{"compound": "SiTeSe", "space_group": "P21/c, #14", "method": "G0W0 from r2SCAN (with r2SCAN's spin-orbit coupling added)", "calculated minimum direct band gap (G0W0+SOC) [eV]": 3.04, "lowest direct bandgap relative to the fundamental bandgap (one-shot GW with spin-orbit interaction) [eV]": 0.10}
{"compound": "MgCdAsCl", "space_group": "I212121", "method": "G0W0 from r2SCAN (with r2SCAN's spin-orbit coupling added)", "calculated minimum direct band gap (G0W0+SOC) [eV]": 2.52, "lowest direct bandgap relative to the fundamental bandgap (one-shot GW with spin-orbit interaction) [eV]": 0.19}
{"compound": "CdSc2Se4", "space_group": "Fd-3m", "method": "G0W0 from r2SCAN (with r2SCAN's spin-orbit coupling added)", "calculated minimum direct band gap (G0W0+SOC) [eV]": 1.71, "lowest direct bandgap relative to the fundamental bandgap (one-shot GW with spin-orbit interaction) [eV]": 0.00}
{"compound": "Hg3CrO5", "space_group": "P3, #143", "method": "G0W0 from r2SCAN (with r2SCAN's spin-orbit coupling added)", "calculated minimum direct band gap (G0W0+SOC) [eV]": 3.01, "lowest direct bandgap relative to the fundamental bandgap (one-shot GW with spin-orbit interaction) [eV]": 0.00}
{"compound": "CdZn2BeTe4", "space_group": "I-42m, #121", "method": "G0W0 from r2SCAN (with r2SCAN's spin-orbit coupling added)", "calculated minimum direct band gap (G0W0+SOC) [eV]": 2.58, "lowest direct bandgap relative to the fundamental bandgap (one-shot GW with spin-orbit interaction) [eV]": 0.00}
{"compound": "GaAlO3", "space_group": "Pna21, #33", "method": "G0W0 from r2SCAN (with r2SCAN's spin-orbit coupling added)", "calculated minimum direct band gap (G0W0+SOC) [eV]": 6.52, "lowest direct bandgap relative to the fundamental bandgap (one-shot GW with spin-orbit interaction) [eV]": 0.00}
{"compound": "sodium hafnate", "space_group": "C2/m, #12", "method": "G0W0 from r2SCAN (with r2SCAN's spin-orbit coupling added)", "calculated minimum direct band gap (G0W0+SOC) [eV]": 7.32, "lowest direct bandgap relative to the fundamental bandgap (one-shot GW with spin-orbit interaction) [eV]": 0.00}
{"compound": "KNaBi2Se4", "space_group": "P2/m, #10", "method": "G0W0 from r2SCAN (with r2SCAN's spin-orbit coupling added)", "calculated minimum direct band gap (G0W0+SOC) [eV]": 1.59, "lowest direct bandgap relative to the fundamental bandgap (one-shot GW with spin-orbit interaction) [eV]": 0.22}
{"compound": "InAlSbAs", "space_group": "R3m", "method": "G0W0 from r2SCAN (with r2SCAN's spin-orbit coupling added)", "calculated minimum direct band gap (G0W0+SOC) [eV]": 0.69, "lowest direct bandgap relative to the fundamental bandgap (one-shot GW with spin-orbit interaction) [eV]": 0.00}
{"compound": "GaThSe3", "space_group": "R-3", "method": "G0W0 from r2SCAN (with r2SCAN's spin-orbit coupling added)", "calculated minimum direct band gap (G0W0+SOC) [eV]": 2.13, "lowest direct bandgap relative to the fundamental bandgap (one-shot GW with spin-orbit interaction) [eV]": 0.09}
{"compound": "Cd7(BO3)4", "space_group": "P21/c, #14", "method": "G0W0 from r2SCAN (with r2SCAN's spin-orbit coupling added)", "calculated minimum direct band gap (G0W0+SOC) [eV]": 3.00, "lowest direct bandgap relative to the fundamental bandgap (one-shot GW with spin-orbit interaction) [eV]": 0.17}
{"compound": "RuAsP3", "space_group": "P1, #1", "method": "G0W0 from r2SCAN (with r2SCAN's spin-orbit coupling added)", "calculated minimum direct band gap (G0W0+SOC) [eV]": 1.67, "lowest direct bandgap relative to the fundamental bandgap (one-shot GW with spin-orbit interaction) [eV]": 0.20}
{"compound": "SbSe2", "space_group": "C2/m, #12", "method": "G0W0 from r2SCAN (with r2SCAN's spin-orbit coupling added)", "calculated minimum direct band gap (G0W0+SOC) [eV]": 1.71, "lowest direct bandgap relative to the fundamental bandgap (one-shot GW with spin-orbit interaction) [eV]": 0.35}
{"compound": "Al2SbAs", "space_group": "Pmm2, #25", "method": "G0W0 from r2SCAN (with r2SCAN's spin-orbit coupling added)", "calculated minimum direct band gap (G0W0+SOC) [eV]": 1.43, "lowest direct bandgap relative to the fundamental bandgap (one-shot GW with spin-orbit interaction) [eV]": 0.00}
{"compound": "CsWS3", "space_group": "C2/m", "method": "G0W0 from r2SCAN (with r2SCAN's spin-orbit coupling added)", "calculated minimum direct band gap (G0W0+SOC) [eV]": 2.56, "lowest direct bandgap relative to the fundamental bandgap (one-shot GW with spin-orbit interaction) [eV]": 0.14}
{"compound": "potassium hexafluoroarsenate", "space_group": "R-3, #148", "method": "G0W0 from r2SCAN (with r2SCAN's spin-orbit coupling added)", "calculated minimum direct band gap (G0W0+SOC) [eV]": 11.08, "lowest direct bandgap relative to the fundamental bandgap (one-shot GW with spin-orbit interaction) [eV]": 0.00}
{"compound": "BeGa2GeAs4", "space_group": "I-42m, #121", "method": "G0W0 from r2SCAN (with r2SCAN's spin-orbit coupling added)", "calculated minimum direct band gap (G0W0+SOC) [eV]": 1.77, "lowest direct bandgap relative to the fundamental bandgap (one-shot GW with spin-orbit interaction) [eV]": 0.31}
{"compound": "AgZn2AlSe4", "space_group": "I-42m, #121", "method": "G0W0 from r2SCAN (with r2SCAN's spin-orbit coupling added)", "calculated minimum direct band gap (G0W0+SOC) [eV]": 2.44, "lowest direct bandgap relative to the fundamental bandgap (one-shot GW with spin-orbit interaction) [eV]": 0.00}
{"compound": "quicklime", "space_group": "P63/mmc, #194", "method": "G0W0 from r2SCAN", "calculated minimum direct band gap (G0W0+SOC) [eV]": 6.31, "lowest direct bandgap relative to the fundamental bandgap (one-shot GW with spin-orbit interaction) [eV]": 0.22}
{"compound": "CsIn4As3S2", "space_group": "P-4m2, #115", "method": "G0W0 from r2SCAN (with r2SCAN's spin-orbit coupling added)", "calculated minimum direct band gap (G0W0+SOC) [eV]": 1.13, "lowest direct bandgap relative to the fundamental bandgap (one-shot GW with spin-orbit interaction) [eV]": 0.00}
{"compound": "GeTa2O6", "space_group": "Cc, #9", "method": "G0W0 from r2SCAN (with r2SCAN's spin-orbit coupling added)", "calculated minimum direct band gap (G0W0+SOC) [eV]": 3.99, "lowest direct bandgap relative to the fundamental bandgap (one-shot GW with spin-orbit interaction) [eV]": 0.00}
{"compound": "Be2TiN2", "space_group": "P63/mmc, #194", "method": "G0W0 from r2SCAN", "calculated minimum direct band gap (G0W0+SOC) [eV]": 1.63, "lowest direct bandgap relative to the fundamental bandgap (one-shot GW with spin-orbit interaction) [eV]": 0.43}
{"compound": "Mg5Tl2In12Si5As4P20", "space_group": "I-42m, #121", "method": "G0W0 from r2SCAN (with r2SCAN's spin-orbit coupling added)", "calculated minimum direct band gap (G0W0+SOC) [eV]": 1.37, "lowest direct bandgap relative to the fundamental bandgap (one-shot GW with spin-orbit interaction) [eV]": 0.00}
{"compound": "CrTa2Re2O15", "space_group": "P-1, #2", "method": "G0W0 from r2SCAN (with r2SCAN's spin-orbit coupling added)", "calculated minimum direct band gap (G0W0+SOC) [eV]": 2.60, "lowest direct bandgap relative to the fundamental bandgap (one-shot GW with spin-orbit interaction) [eV]": 0.04}
{"compound": "CaY2HfSe6", "space_group": "Pmn21", "method": "G0W0 from r2SCAN (with r2SCAN's spin-orbit coupling added)", "calculated minimum direct band gap (G0W0+SOC) [eV]": 1.46, "lowest direct bandgap relative to the fundamental bandgap (one-shot GW with spin-orbit interaction) [eV]": 0.00}
{"compound": "Ca2Y2Te5", "space_group": "P-3m1, #164", "method": "G0W0 from r2SCAN (with r2SCAN's spin-orbit coupling added)", "calculated minimum direct band gap (G0W0+SOC) [eV]": 2.82, "lowest direct bandgap relative to the fundamental bandgap (one-shot GW with spin-orbit interaction) [eV]": 0.67}
{"compound": "pyrite-type CdS2", "space_group": "Pa-3, #205", "method": "G0W0 from r2SCAN (with r2SCAN's spin-orbit coupling added)", "calculated minimum direct band gap (G0W0+SOC) [eV]": 2.65, "lowest direct bandgap relative to the fundamental bandgap (one-shot GW with spin-orbit interaction) [eV]": 0.23}
{"compound": "AlGeAsO6", "space_group": "Pc", "method": "G0W0 from r2SCAN (with r2SCAN's spin-orbit coupling added)", "calculated minimum direct band gap (G0W0+SOC) [eV]": 4.28, "lowest direct bandgap relative to the fundamental bandgap (one-shot GW with spin-orbit interaction) [eV]": 0.00}
{"compound": "CsSc3Te5", "space_group": "C2/m, #12", "method": "G0W0 from r2SCAN (with r2SCAN's spin-orbit coupling added)", "calculated minimum direct band gap (G0W0+SOC) [eV]": 1.33, "lowest direct bandgap relative to the fundamental bandgap (one-shot GW with spin-orbit interaction) [eV]": 0.23}
{"compound": "CsIn4As3Se2", "space_group": "P42/mmc, #131", "method": "G0W0 from r2SCAN (with r2SCAN's spin-orbit coupling added)", "calculated minimum direct band gap (G0W0+SOC) [eV]": 1.03, "lowest direct bandgap relative to the fundamental bandgap (one-shot GW with spin-orbit interaction) [eV]": 0.00}
{"compound": "Ba3AgCdS3F3", "space_group": "Pmmn, #59", "method": "G0W0 from r2SCAN (with r2SCAN's spin-orbit coupling added)", "calculated minimum direct band gap (G0W0+SOC) [eV]": 3.01, "lowest direct bandgap relative to the fundamental bandgap (one-shot GW with spin-orbit interaction) [eV]": 0.00}
{"compound": "CuAu-ordered Ga2SbAs", "space_group": "P-4m2, #115", "method": "G0W0 from r2SCAN (with r2SCAN's spin-orbit coupling added)", "calculated minimum direct band gap (G0W0+SOC) [eV]": 0.51, "lowest direct bandgap relative to the fundamental bandgap (one-shot GW with spin-orbit interaction) [eV]": 0.00}